According to HSE06 at r2SCAN's lattice, the sulfur–carbon complex (SP–CP) in zinc-blende InP (No. 216) (Cs-symmetric defect, net charge 0) has a C–In separation averaged over 4 neighbours of the defect's carbon atom (64-site supercell, single-k-point sampling) of 2.225 Å.
According to hybrid DFT (HSE06), a nitrogen dopant on an oxygen site (NO) in anatase (TiO2) (charge 0, spin 1/2, about C2v symmetry, nucleus: O with 3 Ti at 1.93 to 1.99 Å, 2.75 Å from the atom with the most spin, mean of 4 alike) (remark: this charge is never the stable one) has a l = 1 component of the spin population in the atom's PAW sphere of 0.029 electrons.
At the DFT (r2SCAN) level, an O atom (bonded to 1 Ga and 2 Zn; 2.51 Å from the defect) at interstitial H (charge +1; as a hydroxyl; nearest metals Zn at 2.3 Å, Zn at 2.4 Å, Zn at 2.5 Å, Zn at 2.8 Å and Zn at 3.2 Å) in a-GaZnO (Ga:Zn = 1:1) (remark: not checked against measurements; a learned potential made the glass; without the cell's charged background, about 0.2 eV higher per unit of positive charge; with the core hole its sign may differ) shows an initial-state O 1s core-level shift (CLS) from the mean O binding energy in the defect-free film of -0.67 eV and an initial-state contribution to the O 1s binding energy shift, referenced to the same atom with no defect present of 0.37 eV.
According to B2GP-PLYP-D3(BJ)//ωB97X-D3(BJ), the gas-phase dissociative electron attachment e⁻ + FeCp(NH2) → Fe(NH2)⁻ + Cp (remark: not checked against measurements) has a thermodynamic threshold (T = 0 K) of 2.77 eV.
According to ωB97X-D3(BJ), the gas-phase reaction SiCl3(CH2CH2CH3) + SiH3OSiOSiH3 → SiCl(OSiH3)2(SiCl2(CH2CH2CH3)) (second reactant: a molecular model of a twofold Si, which is a silylene; surface modeled: silica) has a Δ_rS(298 K, 1 bar) of -187.9 J/(mol K) and a zero-point energy correction to the reaction enthalpy of 6.9 kJ/mol.
At the ωB97M-V/SMD//B3LYP-D4 level, the aqueous cleavage of the Ge-Ge bond of Ge(GeH3)(OH)2-GeH3 (a cluster model of germanium) by two HF (3 more waters included explicitly, 1 mol dm⁻³ etchant with its components already associated, proceeds associatively) (remark: this method missed its lab check) shows a Gibbs free energy of the reactant complex relative to the separated reactants at 25 °C of 21.8 kJ/mol, a relative Gibbs energy of the intermediate adduct (25 °C, separated reactants taken as zero) of 52.6 kJ/mol, a ΔG(25 °C) for separated reactants → TS2 (3 H transfers accompanying Ge–Ge cleavage) of 144.6 kJ/mol and a ΔG(separated reactants → product complex) at 25 °C of -5.7 kJ/mol.
At the B3LYP-D4/C-PCM level, the third intermediate in the aqueous cleavage of the Si-N bond of SiF3-NH2 (a cluster model of silicon nitride) by acid hydrolysis with H3O⁺ (3 further explicit waters, etchant at 1 mol/L, associative path; at this point: adduct) shows a Si-N bond distance (bond to the leaving group) of 1.924 Å, a new Si–O bond length of 1.666 Å and an angle subtended at the central atom by the added group and the leaving group of 88 deg.
According to rev-vdW-DF2, an ordered monolayer of the phosphonic acid C12H27O3P (R-PO(OH)2 → RPO3* + H2, R = dodecyl) on bare Ta(110) (3.72 molecules per nm², 2 per cell) (remark: this kind of calculation missed its lab check) has a monolayer thickness (top atom of the uncoated surface to top atom of the molecules, excluding H) of 13.2 Å.
At the PBE0-D3(BJ)//ωB97X-D3(BJ) level, the gas-phase dissociative electron attachment e⁻ + SiH(NHtBu) → SiH⁻ + NHtBu (remark: not checked against measurements) shows a thermodynamic threshold (T = 0 K) of 2.87 eV.
At the ωB97M-V//PBE0-D3(BJ) level, the gas-phase reaction Ru(MeCp)(dmpd) + H2 → Ru(MeCp)H + Hdmpd (dmpd: 2,4-dimethylpentadienyl) (remark: not checked against measurements; unsure, as CCSD(T) disagrees) shows a ΔrH(298 K) of 266.8 kJ/mol, a G(products) − G(reactants) at 298 K and 1 bar of 234 kJ/mol, a G(products) − G(reactants) at 500 K and 1 bar of 212 kJ/mol and a G(products) − G(reactants) at 700 K and 1 bar of 192 kJ/mol.
At the DFT (r2SCAN) level, the jump of one host Si atom into a neighboring Si vacancy in CaSi (Cmcm) (3.9 Å jump with fractional vector 0, 0, -1) (remark: not checked against measurements) shows a migration energy E_m of 2.17 eV.
At the hybrid DFT (HSE06) level, monoclinic P21/c ZrO2 co-doped with Sc (6.25%) and Ta (6.25%) on the cation sublattice (no applied stress, one SQS realization with cell contents Zr28Sc2Ta2O64) (remark: not checked against measurements) shows a mean optical dielectric constant of 4.53.
At the DFT (r2SCAN) level, an O vacancy (charge +1; the missing O was bonded to 1 In, 1 Ga and 1 Zn; nearest metals Zn at 1.9 Å, In at 2.1 Å, Ga at 2.1 Å, Ga at 3.1 Å and Zn at 3.7 Å) in underdense amorphous InGaZnO4 of density 4.75 g/cm³ (remark: not checked against measurements; a learned potential made the glass; this form is never the stable one in HSE06) shows an rms width of the whole ESR spectrum from In, Ga and H hyperfine coupling of 484.7 mT, an rms width of the whole ESR spectrum from In, Ga and H hyperfine coupling with the dominant nucleus omitted of 7.0 mT and a participation ratio P of the spin distribution (~170-atom cell, whole cell = 1) of 0.034.
According to r2SCAN molecular dynamics, the recoil ejection of GeH2 from the surface of Si0.5Ge0.5(100)-(2×1), with one H on each dimer atom, then modified (added HF: 3.3 per nm²) (kick along the outward normal to the group GeH2 as a whole, which has 2 Ge-Si bonds to the surface and whose Ge lies 3.16 Å below the highest atom, 1.22 nm² cell at 0 K, one trajectory after a recoil of 6.368 eV) has a maximum slab-atom displacement d_max as the GeH2 clears the surface of 2.11 Å.
According to ωB97M-V//ωB97X-D3(BJ), gaseous (CH3)2CCHCCH2 (remark: not checked against measurements) has an AEA of 0.54 eV.
According to transition-state theory on HSE06-D3(BJ)//r2SCAN+rVV10, the reaction O-[C3H9Si]* + SiH(NMe2)3 → O-SiH(NMe2)2* + [C3H9Si]NMe2 (SiH(NMe2)3 = tris(dimethylamino)silane) at a full inhibitor layer of (dimethylamino)trimethylsilane (bound by SiMe3(NMe2) + H* → SiC3H9* + C2H7N; 2.8 per nm²) on a-SiO2 with a surface OH coverage of 4.1 per nm² (at a gas pressure of 10 Pa, in a 1.45 nm² simulation cell) (remark: not checked against measurements; one patch of a glass that a learned potential made; the slab has a lower form; with estimated vibrations) has a common logarithm of the net per-site reaction rate in s⁻¹ at 150 °C, competition from other reactions ignored of -31.9, a common logarithm of the net per-site reaction rate in s⁻¹ at 250 °C, competition from other reactions ignored of -26.5 and a common logarithm of the net per-site reaction rate in s⁻¹ at 350 °C, competition from other reactions ignored of -22.8.